Q: What does DFT-r2SCAN give for Ga3 Pd1 Y4 (space group No. 25)?
A: The theoretical electronic band gap is 0.0 eV.

Q: What does r²SCAN+rVV10 give for Ge1 Hf3 O8 (space group No. 121)?
A: The theoretical electronic band gap is 5.2 eV.